Relaxed structures from a DFT study of a Si dangling bond (backed by three Si) near the interface of HfSiO4 on Si(001)

They can include metastable forms and reference structures, such as a clean host or a free molecule. Learned potentials proposed many of the starting structures, and made any amorphous part.

A reaction's end (H5Hf19O89Si123, net moment 1 μB), relaxed in r2SCAN:
236
Lattice="10.8885 0 0 0 10.8885 0 -1.2979 0.0441 32.6726" pbc="T T T"
O 3.66 6.902 0.088
O 9.207 1.428 0.172
Si 0.25 5.436 0.169
O 0.659 3.859 0.331
Si 4.804 5.766 0.413
Si 5.581 10.224 0.471
Si 8.081 2.517 0.646
Si 7.383 8.622 0.646
Si 10.303 0.331 0.698
Si 1.976 2.942 0.725
Si 2.535 7.943 0.695
Si 6.408 1.257 1.721
Si 3.697 4.138 1.797
Si 6.413 6.828 1.818
Si 3.786 9.53 1.867
Si 9.13 9.56 1.889
Si 0.998 6.743 1.972
Si 0.97 1.366 2.091
Si 9.121 4.003 2.1
Si 5.07 2.691 3.09
Si 7.753 5.478 3.226
Si 10.492 8.161 3.213
Si 7.777 0.03 3.257
Si 2.395 5.427 3.309
Si 5.066 8.129 3.276
Si 2.41 10.858 3.257
Si 10.534 2.737 3.434
Si 6.408 4.052 4.54
Si 3.744 1.384 4.574
Si 9.136 6.817 4.596
Si 1.007 9.495 4.583
Si 6.438 9.524 4.61
Si 9.13 1.349 4.676
Si 1.035 4.102 4.701
Si 3.724 6.8 4.664
Si 5.086 0.016 5.954
Si 2.393 2.706 5.995
Si 7.781 2.747 5.968
Si 5.094 5.415 5.965
Si 10.517 5.477 5.976
Si 2.356 8.171 5.987
Si 7.801 8.171 5.976
Si 10.54 10.864 5.963
Si 1.01 1.343 7.336
Si 6.447 1.369 7.324
Si 3.744 4.077 7.342
Si 9.165 4.099 7.332
Si 0.993 6.819 7.339
Si 6.452 6.788 7.337
Si 3.726 9.546 7.333
Si 9.183 9.519 7.326
Si 5.112 2.733 8.689
Si 10.537 2.728 8.683
Si 2.372 5.453 8.668
Si 7.823 5.45 8.715
Si 5.091 8.171 8.69
Si 10.538 8.177 8.695
Si 2.374 10.894 8.714
Si 7.821 10.891 8.662
Si 3.764 1.383 10.043
Si 9.16 1.361 10.034
Si 1.036 4.096 10.035
Si 3.717 6.808 10.049
Si 6.481 9.533 10.045
Si 6.457 4.082 10.072
Si 9.191 6.828 10.059
Si 1.011 9.517 10.064
Si 5.131 0.026 11.393
Si 7.801 2.695 11.425
Si 2.438 2.77 11.392
Si -0.312 5.473 11.385
Si 5.092 5.465 11.41
Si 2.372 8.16 11.436
Si 7.835 8.18 11.43
Si -0.366 10.888 11.381
Si 1.054 1.369 12.639
Si 9.197 4.102 12.678
Si 3.783 9.546 12.726
Si 6.443 1.348 12.849
Si 3.783 4.115 12.828
Si 1.022 6.797 12.827
Si 6.449 6.819 12.772
Si 9.187 9.551 12.803
Si -0.272 2.749 13.939
Si 2.398 0.036 14.008
Si 7.812 5.395 14.054
Si 5.13 8.239 14.142
Si 5.116 2.747 14.242
Si 2.429 5.474 14.205
Si -0.36 8.173 14.168
Si 7.812 10.863 14.212
Si 9.278 1.445 15.307
Si 1.02 4.034 15.419
Si 9.055 6.819 15.435
Si 1.113 9.562 15.409
Si 3.636 1.376 15.5
Si 6.564 4.072 15.589
Si 3.824 6.867 15.552
Si 6.491 9.488 15.68
Si -0.16 0.197 16.617
Si -0.523 5.307 16.588
Si 5.593 5.88 16.723
Si 8.329 2.975 16.804
Si 2.714 8.532 16.815
Si 4.878 10.792 16.812
Si 1.99 2.444 16.879
Si 7.296 7.545 16.891
O 9.332 4.213 17.256
O 0.876 1.278 17.371
O 3.827 9.648 17.52
H 9.955 10.346 17.644
O 0.308 6.186 17.672
O 5.36 0.816 18.093
O 8.19 2.057 18.117
H 5.219 5.529 18.114
O 2.063 8.214 18.283
O 2.373 2.984 18.357
O 7.624 7.547 18.501
Hf 0.588 7.169 19.311
O 3.166 0.653 19.616
Si 4.8 1.007 19.594
O -0.293 0.467 19.841
O 9.928 8.578 19.768
Hf 3.202 9.425 19.875
Hf 8.857 1.74 19.958
Hf 1.534 2.111 19.978
O 9.821 5.895 20.01
O -0.102 3.274 20.144
O 4.167 7.744 20.055
O 5.112 2.461 20.2
O 4.349 5.062 20.223
O 7.536 0.399 20.302
O 1.959 6.26 20.319
O 1.285 9.226 20.348
Hf 8.259 7.307 20.355
O 8.337 3.652 20.469
Si -0.213 9.856 20.508
O 5.226 10.55 20.464
Si 9.731 4.401 20.728
Si 3.535 6.385 20.713
Si 4.269 3.636 20.98
O 2.729 3.183 21.079
O 7.628 9.003 21.27
Si 6.645 10.374 21.435
O 7.072 6.247 21.649
O 1.423 0.963 21.883
O 3.197 9.763 22.041
O 9.361 1.68 22.108
O -0.604 9.924 22.072
O 9.996 4.746 22.299
O 3.658 6.593 22.292
O 9.328 7.375 22.349
O 4.95 3.901 22.46
O 5.766 9.256 22.601
Si 2.709 0.304 22.701
O 6.946 0.572 22.654
O 3.898 1.345 22.884
Si 8.05 1.672 23.124
Si 9.703 6.052 23.225
Hf 7.383 8.021 23.193
Hf -0.141 0.415 23.308
Hf 6.586 5.063 23.31
Hf 4.163 8.204 23.315
O 7.33 3.098 23.375
O 5.771 6.978 23.895
O 8.286 5.906 24.048
O 2.123 8.008 24.019
O 1.899 0.033 24.093
Hf 4.686 2.663 24.141
O 0.089 6.2 24.187
O 8.946 1.006 24.35
O 7.888 9.148 24.662
Si 1.399 6.824 24.882
O -0.177 10.032 24.944
O 5.749 1.289 25.017
O 5.685 4.396 25.143
O 4.012 9.259 25.147
O 3.119 3.118 25.248
O 2.518 5.68 25.188
Hf 1.788 9.451 25.711
Hf 8.92 10.327 25.792
Si 2.632 4.376 26.147
O 1.031 7.685 26.206
Si 5.985 1.106 26.58
Si 4.584 9.308 26.666
O 1.162 4.226 26.841
O 7.511 0.656 26.917
O -0.988 1.192 26.941
O 5.732 8.216 27.004
O 5.094 10.77 27.099
Hf 5.809 4.441 27.172
O 1.275 10.653 27.212
O 5.762 2.51 27.308
O 3.687 4.57 27.396
O 9.092 9.185 27.391
O 3.235 9.105 27.521
O 7.729 4.782 27.649
Si 0.278 0.801 27.815
O 1.204 2.036 28.4
Si 5.895 7.676 28.546
O 5.259 6.181 28.569
Hf 8.477 1.125 28.667
Hf 0.709 4.145 28.696
O 9.678 3.282 28.805
Si 8.772 4.682 28.883
O -0.793 5.695 28.919
O 7.474 7.692 28.922
Si 8.561 8.911 28.885
O 3.598 0.892 29.098
O -0.525 0.34 29.184
O 1.819 5.805 29.367
O 7.904 10.287 29.428
O 5.399 3.862 29.531
O 5.039 8.612 29.549
Si 2.357 1.736 29.606
Hf 3.439 9.82 29.628
Hf 3.786 5.054 29.653
O 7.319 2.129 29.832
O -1.012 8.544 29.814
O 2.476 3.356 29.883
O 1.692 8.854 29.852
O 7.868 4.641 30.241
Hf 0.436 7.122 30.163
Si 6.705 3.488 30.424
O 1.626 0.723 30.65
Hf 0.225 10.158 30.778
H 6.017 8.545 31.066
O -0.162 5.916 31.539
O 3.966 5.416 31.556
O 3.893 10.196 31.555
O 6.597 8.286 31.805
O 6.271 3.341 31.969
O 0.484 8.478 31.988
H 1.203 2.419 32.139
O -1.054 10.824 32.051
H 8.406 5.632 32.53

A reaction's end (H5Hf19O89Si123, net moment 1 μB), relaxed in r2SCAN:
236
Lattice="10.8885 0 0 0 10.8885 0 -1.2979 0.0441 32.6726" pbc="T T T"
O 3.554 6.805 0.031
O 9.255 1.418 0.137
O 1.211 3.96 0.062
Si 4.808 5.782 0.435
Si 0.24 5.224 0.494
Si 8.117 2.492 0.638
Si 5.679 10.254 0.555
Si 10.376 0.361 0.7
Si 2.276 2.89 0.748
Si 2.54 7.915 0.756
Si 7.455 8.652 0.77
Si 6.511 1.257 1.816
Si 9.324 4.175 1.754
Si 6.436 6.846 1.839
Si 3.854 4.145 1.903
Si 3.842 9.525 1.872
Si 9.25 9.581 1.937
Si 1.053 1.423 2.063
Si 1.113 6.714 2.1
Si 7.89 5.475 3.121
Si 5.199 2.696 3.175
Si 2.474 10.889 3.248
Si 7.882 0.033 3.318
Si 10.587 2.848 3.311
Si 5.123 8.153 3.312
Si 10.586 8.168 3.272
Si 2.525 5.417 3.406
Si 6.569 4.084 4.535
Si 3.814 1.388 4.596
Si 9.243 1.433 4.641
Si 9.194 6.817 4.592
Si 1.101 9.531 4.606
Si 6.511 9.536 4.645
Si 1.089 4.102 4.708
Si 3.828 6.822 4.729
Si 10.628 0.038 5.944
Si 5.153 0.032 5.975
Si 2.452 2.708 5.999
Si 7.887 2.77 5.982
Si 5.226 5.432 5.968
Si 10.582 5.494 5.977
Si 2.437 8.199 6.012
Si 7.872 8.169 5.985
Si 6.523 1.397 7.322
Si 3.826 4.096 7.317
Si 1.056 6.842 7.339
Si 9.257 9.558 7.298
Si 1.086 1.362 7.361
Si 9.248 4.122 7.354
Si 6.538 6.805 7.37
Si 3.8 9.567 7.362
Si 7.89 0.021 8.649
Si 2.448 5.472 8.645
Si 2.442 0.022 8.729
Si -0.279 2.746 8.694
Si 5.177 2.753 8.679
Si 7.901 5.466 8.732
Si -0.289 8.21 8.677
Si 5.16 8.184 8.701
Si 3.831 1.407 10.044
Si 9.218 1.379 10.033
Si 1.109 4.124 10.029
Si 3.773 6.823 10.049
Si 6.548 9.556 10.042
Si 6.514 4.101 10.074
Si 9.256 6.863 10.059
Si 1.067 9.534 10.066
Si 5.191 0.044 11.384
Si 7.852 2.709 11.417
Si 2.496 2.79 11.38
Si -0.249 5.5 11.37
Si 5.144 5.483 11.405
Si 2.422 8.173 11.428
Si 7.889 8.201 11.424
Si -0.317 10.902 11.375
Si 1.103 1.391 12.622
Si 9.246 4.129 12.656
Si 3.831 9.567 12.714
Si 6.492 1.364 12.847
Si 3.829 4.133 12.821
Si 1.068 6.82 12.826
Si 6.494 6.846 12.766
Si 9.231 9.57 12.804
Si -0.232 2.767 13.907
Si 2.441 0.056 13.983
Si 7.857 5.419 14.028
Si 5.165 8.26 14.13
Si 5.151 2.756 14.225
Si 2.468 5.489 14.19
Si -0.323 8.191 14.165
Si 7.851 10.876 14.211
Si 9.324 1.468 15.287
Si 1.046 4.052 15.394
Si 9.084 6.837 15.431
Si 1.15 9.597 15.394
Si 3.66 1.392 15.489
Si 6.598 4.093 15.55
Si 3.852 6.887 15.538
Si 6.511 9.508 15.681
Si -0.117 0.231 16.609
Si -0.508 5.304 16.569
Si 5.617 5.884 16.696
Si 8.341 2.99 16.759
Si 2.725 8.54 16.795
Si 4.883 10.805 16.813
Si 2.015 2.477 16.855
Si 7.304 7.556 16.866
O 9.356 4.206 17.248
O 0.902 1.314 17.416
O 3.825 9.659 17.538
H 9.991 10.357 17.615
O 0.314 6.162 17.685
O 5.331 0.839 18.106
O 8.148 2.07 18.073
H 5.248 5.523 18.088
O 2.385 3.038 18.336
O 2.05 8.217 18.265
O 7.592 7.558 18.496
Hf 0.551 7.189 19.288
O 3.113 0.67 19.606
Si 4.744 1.028 19.591
O -0.379 0.493 19.806
O 9.868 8.585 19.753
Hf 3.155 9.434 19.818
Hf 8.777 1.766 19.909
Hf 1.467 2.124 19.881
O 9.765 5.919 20.001
O -0.172 3.285 20.113
O 4.127 7.763 20.062
O 5.049 2.471 20.23
O 4.282 5.077 20.243
O 7.47 0.413 20.29
O 1.905 6.307 20.349
Hf 8.204 7.323 20.339
O 1.228 9.278 20.294
O 8.267 3.674 20.431
Si -0.277 9.882 20.457
O 5.156 10.564 20.466
Si 9.665 4.415 20.695
Si 3.486 6.414 20.72
O 2.641 3.179 21.046
Si 4.176 3.643 20.982
O 7.537 9.011 21.27
Si 6.574 10.393 21.416
O 6.987 6.27 21.661
O 1.331 0.989 21.831
O 3.12 9.777 22.036
O -0.684 9.946 22.023
O 9.269 1.707 22.096
O 9.904 4.747 22.276
O 3.627 6.627 22.303
O 9.248 7.386 22.363
O 4.829 3.913 22.485
Si 2.612 0.325 22.646
O 6.86 0.587 22.639
O 5.676 9.268 22.626
O 3.788 1.363 22.921
Si 7.948 1.7 23.108
Hf -0.254 0.466 23.225
Si 9.606 6.041 23.213
Hf 7.289 8.024 23.179
O 7.24 3.131 23.342
Hf 6.487 5.083 23.298
Hf 4.077 8.223 23.346
O 5.686 6.997 23.925
O 1.983 7.98 23.949
O 1.776 0.046 24.029
O 8.194 5.898 24.046
Hf 4.588 2.684 24.161
O -0.01 6.15 24.19
O 8.842 1.032 24.34
O 7.776 9.149 24.67
Si 1.3 6.796 24.856
O -0.314 10.038 24.868
O 5.742 1.346 24.99
O 5.607 4.41 25.169
O 2.419 5.667 25.203
O 3.043 3.123 25.326
O 3.794 9.115 25.317
Hf 1.557 9.454 25.539
Hf 8.8 10.344 25.764
Si 2.549 4.394 26.201
O 0.932 7.683 26.164
Si 5.907 1.114 26.558
Si 4.481 9.276 26.788
O 7.432 0.663 26.948
O -1 1.105 26.944
O 1.101 4.249 26.948
O 4.977 10.785 26.988
O 5.736 8.272 27.107
Hf 5.726 4.424 27.19
O 1.297 10.559 27.179
O 5.627 2.505 27.294
O 3.611 4.639 27.439
O 9.044 9.16 27.354
O 7.646 4.707 27.74
Si 0.276 0.694 27.802
O 3.378 8.995 27.905
O 1.187 1.948 28.387
O 5.195 6.198 28.65
Si 5.906 7.644 28.596
Hf 8.46 1.069 28.679
Hf 0.624 4.051 28.788
O 9.587 3.155 28.867
Si 8.572 8.861 28.856
Si 8.671 4.558 28.985
O 7.487 7.629 28.97
O 3.641 0.845 29.097
O -0.89 5.554 29.087
O -0.52 0.238 29.172
O 7.912 10.214 29.445
O 5.283 3.821 29.538
Si 2.373 1.665 29.565
Hf 3.698 5.032 29.703
O 1.632 5.67 29.665
O 7.187 2.039 29.75
O -1.012 8.462 29.798
O 5.173 8.601 29.76
Hf 3.352 9.821 29.789
O 2.435 3.274 29.891
O 1.676 8.731 30.063
O 7.754 4.504 30.331
Si 6.568 3.361 30.422
Hf 0.215 6.968 30.474
O 1.7 0.544 30.562
H 5.725 8.597 30.625
Hf 0.209 10.052 30.774
O 3.984 5.411 31.58
O 4.033 10.209 31.63
H 7.338 7.756 31.69
O -1.007 6.107 31.75
O 6.575 8.328 31.831
O 6.122 3.149 31.948
O -1.016 10.826 32.036
O 0.336 8.408 32.113
H 1.645 2.227 32.302

A reaction's end (H5Hf19O89Si123, net moment 1 μB), relaxed in r2SCAN:
236
Lattice="10.8885 0 0 0 10.8885 0 -1.2979 0.0441 32.6726" pbc="T T T"
O 3.581 6.845 0.049
O 9.264 1.508 0.201
O 1.09 3.918 0.159
H 8.072 5.494 0.166
Si 0.208 5.273 0.43
Si 4.818 5.806 0.428
Si 5.615 10.281 0.472
Si 8.043 2.539 0.553
Si 7.415 8.682 0.648
Si 10.343 0.383 0.698
Si 2.535 7.945 0.718
Si 2.232 2.908 0.779
Si 8.883 4.67 1.129
Si 6.471 1.282 1.778
Si 6.401 6.924 1.841
Si 3.827 4.18 1.89
Si 3.814 9.56 1.853
Si 9.185 9.595 1.889
Si 1.037 1.408 2.074
Si 1.082 6.746 2.054
Si 7.858 5.533 3.098
Si 5.171 2.719 3.151
Si 10.555 8.2 3.227
Si 7.834 0.041 3.282
Si 5.076 8.197 3.3
Si 2.461 10.888 3.257
Si 10.624 2.75 3.421
Si 2.49 5.454 3.377
Si 6.561 4.099 4.497
Si 3.799 1.408 4.583
Si 9.189 6.835 4.565
Si 1.069 9.533 4.591
Si 6.48 9.554 4.631
Si 9.189 1.401 4.653
Si 1.079 4.131 4.705
Si 3.799 6.843 4.709
Si 5.212 5.444 5.941
Si 5.135 0.047 5.973
Si 10.602 0.022 5.953
Si 2.442 2.725 5.998
Si 7.856 2.782 5.973
Si 10.562 5.509 5.972
Si 2.407 8.205 6.009
Si 7.85 8.179 5.965
Si 1.062 1.372 7.346
Si 6.503 1.407 7.322
Si 3.821 4.111 7.31
Si 9.226 4.129 7.342
Si 1.038 6.846 7.34
Si 9.232 9.548 7.303
Si 6.518 6.814 7.351
Si 3.776 9.577 7.351
Si 2.434 5.476 8.648
Si 2.419 0.031 8.726
Si 7.87 0.025 8.652
Si -0.299 2.754 8.692
Si 5.16 2.762 8.685
Si 7.878 5.472 8.727
Si -0.309 8.207 8.688
Si 5.141 8.192 8.696
Si 3.812 1.412 10.043
Si 9.204 1.381 10.032
Si 1.095 4.123 10.028
Si 3.76 6.828 10.048
Si 6.529 9.558 10.042
Si 6.5 4.106 10.077
Si 9.238 6.857 10.062
Si 1.05 9.538 10.066
Si -0.33 0.017 11.383
Si 5.173 0.046 11.391
Si 7.839 2.71 11.425
Si 2.481 2.791 11.392
Si -0.263 5.495 11.379
Si 5.129 5.484 11.413
Si 2.409 8.176 11.435
Si 7.873 8.2 11.431
Si 1.092 1.388 12.634
Si 9.237 4.123 12.668
Si 3.819 9.566 12.723
Si 3.818 4.132 12.832
Si 1.058 6.816 12.83
Si 6.482 6.841 12.772
Si 9.22 9.569 12.807
Si 6.478 1.365 12.851
Si -0.24 2.764 13.932
Si 2.429 0.051 14.005
Si 7.843 5.41 14.046
Si 5.157 8.255 14.145
Si 5.142 2.756 14.243
Si 2.457 5.485 14.208
Si -0.332 8.185 14.17
Si 7.839 10.875 14.216
Si 9.309 1.46 15.298
Si 1.044 4.045 15.419
Si 9.078 6.831 15.435
Si 1.141 9.577 15.406
Si 3.657 1.387 15.505
Si 6.591 4.085 15.578
Si 3.846 6.88 15.552
Si 6.512 9.504 15.687
Si -0.137 0.208 16.614
Si -0.509 5.31 16.585
Si 5.613 5.885 16.717
Si 8.347 2.979 16.794
Si 2.727 8.536 16.821
Si 4.888 10.798 16.823
Si 2.007 2.456 16.885
Si 7.31 7.553 16.886
O 9.35 4.213 17.254
O 0.892 1.288 17.383
O 3.839 9.648 17.525
H 9.971 10.347 17.627
O 0.317 6.189 17.671
O 5.35 0.828 18.106
O 8.189 2.05 18.096
H 5.242 5.531 18.109
O 2.061 8.217 18.282
O 2.379 2.996 18.363
O 7.617 7.544 18.499
Hf 0.571 7.172 19.312
O 3.14 0.648 19.612
Si 4.773 1.006 19.602
O -0.326 0.457 19.828
O 9.899 8.569 19.764
Hf 8.827 1.729 19.948
Hf 3.183 9.42 19.882
Hf 1.505 2.104 19.963
O 9.8 5.89 20.002
O -0.128 3.267 20.135
O 4.146 7.737 20.071
O 5.08 2.452 20.225
O 4.325 5.05 20.244
O 7.503 0.389 20.291
O 1.937 6.257 20.319
O 1.258 9.221 20.339
O 8.31 3.644 20.444
Hf 8.229 7.292 20.36
Si -0.243 9.849 20.498
O 5.192 10.542 20.465
Si 9.702 4.393 20.715
Si 3.51 6.376 20.723
Si 4.228 3.623 21.001
O 2.686 3.176 21.081
O 7.584 8.99 21.266
Si 6.613 10.367 21.432
O 7.029 6.232 21.651
O 1.378 0.954 21.869
O 3.163 9.765 22.041
O 9.329 1.671 22.094
O -0.641 9.912 22.06
O 9.95 4.735 22.29
O 3.619 6.583 22.303
O 9.282 7.363 22.341
O 4.89 3.883 22.493
O 6.912 0.572 22.643
O 5.725 9.251 22.605
Si 2.662 0.304 22.695
O 3.829 1.363 22.896
Si 8.016 1.673 23.111
Si 9.647 6.038 23.217
Hf 7.331 8.002 23.186
Hf -0.184 0.405 23.296
Hf 6.537 5.04 23.321
Hf 4.121 8.197 23.321
O 7.33 3.112 23.362
O 5.722 6.971 23.899
O 8.235 5.9 24.047
O 2.066 7.994 24
O 1.849 10.91 24.083
Hf 4.569 2.679 24.192
O 0.026 6.192 24.183
O 8.907 0.997 24.336
O 7.838 9.132 24.653
Si 1.335 6.82 24.869
O -0.228 10.016 24.931
O 5.667 1.277 24.982
O 5.61 4.387 25.148
O 2.431 5.661 25.188
O 3.946 9.215 25.172
O 3.001 3.11 25.315
Hf 1.737 9.438 25.695
Hf 8.869 10.316 25.771
Si 2.518 4.389 26.189
O 0.973 7.682 26.194
Si 5.912 1.091 26.546
Si 4.524 9.272 26.692
O 7.455 0.68 26.874
O -1.025 1.169 26.921
O 1.057 4.273 26.912
O 5.66 8.168 27.034
O 5.065 10.732 27.078
O 5.602 2.495 27.241
Hf 5.697 4.422 27.201
O 1.258 10.66 27.179
O 3.576 4.623 27.425
O 9.014 9.184 27.386
O 3.184 9.087 27.563
O 7.613 4.706 27.743
Si 0.242 0.779 27.796
O 1.146 2.022 28.396
Hf 8.438 1.073 28.625
O 5.173 6.17 28.635
Si 5.827 7.655 28.585
Hf 0.597 4.101 28.762
O 9.574 3.185 28.869
O 7.415 7.663 28.932
Si 8.499 8.883 28.882
Si 8.64 4.57 28.989
O 3.543 0.858 29.079
O -0.931 5.589 29.058
O -0.554 0.284 29.153
O 7.857 10.256 29.437
O 5.235 3.815 29.46
Si 2.313 1.712 29.593
O 7.134 2.042 29.636
O 1.636 5.736 29.587
O 4.99 8.608 29.586
Hf 3.675 5.064 29.687
Hf 3.371 9.793 29.663
O -1.063 8.513 29.802
O 2.406 3.327 29.898
O 1.638 8.804 29.935
Si 6.507 3.33 30.341
O 7.707 4.466 30.33
Hf 0.22 7.046 30.371
O 1.582 0.692 30.631
Hf 0.191 10.128 30.754
H 6.025 8.585 31.074
O 3.973 5.41 31.58
O 3.89 10.242 31.57
O -0.845 6.1 31.69
O 5.991 2.97 31.816
O 6.62 8.342 31.807
O -1.06 10.849 32.036
O 0.397 8.461 32.054
H 1.602 2.266 32.326

A reaction's end (H5Hf19O89Si123, net moment 1 μB), relaxed in r2SCAN:
236
Lattice="10.8885 0 0 0 10.8885 0 -1.2979 0.0441 32.6726" pbc="T T T"
O 3.561 6.815 0.024
O 9.254 1.416 0.143
O 1.22 3.935 0.081
Si 4.815 5.789 0.421
Si 0.254 5.21 0.492
Si 8.12 2.497 0.642
Si 5.657 10.293 0.577
Si 10.386 0.369 0.71
Si 7.467 8.736 0.747
Si 2.302 2.887 0.762
Si 2.539 7.915 0.752
Si 9.334 4.179 1.749
Si 6.508 1.284 1.831
Si 6.473 6.877 1.769
Si 3.865 4.165 1.909
Si 3.83 9.535 1.873
Si 9.254 9.607 1.962
Si 1.068 1.427 2.069
Si 1.113 6.715 2.096
Si 7.9 5.499 3.095
Si 5.205 2.722 3.187
Si 2.475 0.004 3.26
Si 7.883 0.06 3.331
Si 10.595 2.856 3.308
Si 5.149 8.163 3.277
Si 10.593 8.176 3.271
Si 2.53 5.431 3.406
Si 6.58 4.113 4.529
Si 3.819 1.401 4.597
Si 9.252 1.451 4.648
Si 9.198 6.826 4.586
Si 1.102 9.538 4.613
Si 6.515 9.545 4.638
Si 1.096 4.111 4.707
Si 3.849 6.839 4.71
Si 10.631 0.048 5.948
Si 5.159 0.041 5.972
Si 2.457 2.718 6.001
Si 7.894 2.794 5.98
Si 5.234 5.449 5.965
Si 10.587 5.503 5.972
Si 2.453 8.208 6.004
Si 7.875 8.179 5.98
Si 6.53 1.411 7.315
Si 3.833 4.109 7.313
Si 1.067 6.852 7.331
Si 9.26 9.567 7.298
Si 1.09 1.372 7.363
Si 9.254 4.137 7.357
Si 6.543 6.819 7.37
Si 3.806 9.578 7.362
Si 7.893 0.034 8.646
Si 2.452 5.482 8.643
Si 2.447 0.032 8.729
Si -0.275 2.757 8.695
Si 5.182 2.764 8.675
Si 7.905 5.479 8.733
Si -0.282 8.219 8.671
Si 5.164 8.196 8.702
Si 3.836 1.419 10.042
Si 9.221 1.389 10.033
Si 1.113 4.134 10.028
Si 3.776 6.833 10.047
Si 6.551 9.568 10.041
Si 6.518 4.111 10.072
Si 9.263 6.874 10.057
Si 1.071 9.543 10.065
Si -0.314 0.022 11.373
Si 5.194 0.054 11.383
Si 7.854 2.719 11.416
Si 2.499 2.8 11.379
Si -0.245 5.51 11.369
Si 5.147 5.492 11.404
Si 2.425 8.182 11.428
Si 7.894 8.212 11.422
Si 1.107 1.399 12.62
Si 9.249 4.139 12.656
Si 3.834 9.576 12.713
Si 6.495 1.373 12.847
Si 3.832 4.142 12.82
Si 1.071 6.829 12.826
Si 6.497 6.856 12.763
Si 9.233 9.579 12.803
Si -0.229 2.775 13.905
Si 2.443 0.064 13.983
Si 7.859 5.428 14.026
Si 5.167 8.268 14.129
Si 5.153 2.764 14.225
Si 2.47 5.497 14.189
Si -0.321 8.199 14.165
Si 7.853 10.885 14.211
Si 9.327 1.476 15.286
Si 1.048 4.059 15.394
Si 9.087 6.845 15.432
Si 1.153 9.605 15.394
Si 3.662 1.399 15.49
Si 6.601 4.101 15.549
Si 3.854 6.894 15.536
Si 6.513 9.515 15.681
Si -0.116 0.238 16.609
Si -0.506 5.309 16.568
Si 5.619 5.892 16.695
Si 8.343 2.996 16.759
Si 2.726 8.546 16.795
Si 4.883 10.81 16.814
Si 2.016 2.483 16.856
Si 7.306 7.563 16.866
O 9.357 4.212 17.249
O 0.902 1.32 17.418
O 3.826 9.664 17.539
H 9.991 10.364 17.614
O 0.315 6.166 17.687
O 5.33 0.844 18.108
O 8.148 2.074 18.071
H 5.25 5.532 18.087
O 2.384 3.043 18.339
O 2.05 8.222 18.265
O 7.592 7.564 18.496
Hf 0.55 7.194 19.289
O 3.109 0.672 19.605
Si 4.74 1.03 19.592
O -0.383 0.497 19.807
O 9.865 8.588 19.754
Hf 3.153 9.436 19.82
Hf 8.772 1.769 19.909
Hf 1.464 2.126 19.88
O 9.762 5.922 20.001
O -0.177 3.286 20.111
O 4.126 7.765 20.06
O 5.045 2.473 20.232
O 4.277 5.078 20.242
O 7.465 0.417 20.29
Hf 8.201 7.326 20.339
O 1.225 9.282 20.292
O 8.262 3.678 20.43
O 1.903 6.314 20.352
Si -0.281 9.885 20.458
O 5.151 10.565 20.466
Si 9.661 4.417 20.692
Si 3.485 6.417 20.719
O 2.636 3.18 21.047
Si 4.17 3.644 20.983
O 7.534 9.014 21.271
Si 6.57 10.393 21.416
O 6.981 6.275 21.661
O 1.328 0.991 21.833
O 3.115 9.775 22.037
O -0.688 9.948 22.024
O 9.262 1.709 22.1
O 9.899 4.747 22.274
O 3.63 6.628 22.302
O 9.244 7.386 22.365
O 4.824 3.914 22.485
Si 2.608 0.324 22.647
O 6.855 0.585 22.64
O 5.671 9.267 22.628
O 3.789 1.356 22.922
Si 7.94 1.7 23.11
Hf -0.259 0.468 23.226
Si 9.601 6.039 23.213
Hf 7.284 8.025 23.18
O 7.222 3.126 23.343
Hf 6.477 5.088 23.297
Hf 4.072 8.222 23.351
O 5.683 6.997 23.928
O 1.978 7.97 23.948
O 1.77 0.043 24.028
O 8.188 5.894 24.044
Hf 4.605 2.673 24.157
O -0.016 6.143 24.191
O 8.834 1.036 24.345
O 7.771 9.145 24.677
Si 1.296 6.786 24.857
O -0.325 10.037 24.867
O 5.755 1.333 24.996
O 5.608 4.408 25.168
O 2.413 5.656 25.203
O 3.054 3.114 25.314
O 3.782 9.103 25.327
Hf 1.546 9.446 25.533
Hf 8.79 10.35 25.764
Si 2.549 4.377 26.194
O 0.924 7.675 26.163
Si 5.898 1.105 26.566
Si 4.467 9.269 26.8
O 1.101 4.219 26.938
O 7.416 0.643 26.976
O -1.011 1.096 26.954
O 4.956 10.782 26.988
O 5.723 8.271 27.124
Hf 5.727 4.417 27.187
O 1.286 10.545 27.174
O 5.616 2.497 27.294
O 3.607 4.622 27.435
O 9.03 9.191 27.373
O 7.649 4.682 27.735
Si 0.269 0.678 27.804
O 3.369 8.99 27.922
O 1.182 1.927 28.392
O 5.199 6.173 28.635
Si 5.901 7.624 28.606
Hf 8.457 1.038 28.697
Hf 0.622 4.031 28.779
O 9.582 3.125 28.868
O 7.488 7.611 28.946
Si 8.573 8.836 28.866
Si 8.672 4.533 28.981
O 3.632 0.825 29.111
O -0.889 5.528 29.074
O -0.524 0.215 29.175
O 5.282 3.801 29.538
O 7.914 10.174 29.514
Si 2.365 1.647 29.575
O 1.636 5.654 29.645
Hf 3.696 5.011 29.692
O 7.179 2.007 29.761
O -0.999 8.44 29.785
O 5.156 8.546 29.79
Hf 3.358 9.802 29.809
O 2.43 3.258 29.89
O 1.682 8.723 30.078
O 7.757 4.474 30.326
Si 6.567 3.341 30.422
Hf 0.224 6.949 30.466
O 1.683 0.54 30.58
H 5.72 8.583 30.664
Hf 0.207 10.036 30.781
H 7.301 9.224 31.488
O 3.976 5.404 31.567
O 4.032 10.232 31.646
O -0.957 6.064 31.738
O 6.655 8.565 31.788
O 6.12 3.139 31.95
O -1.043 10.802 32.035
O 0.327 8.397 32.112
H 1.682 2.222 32.322
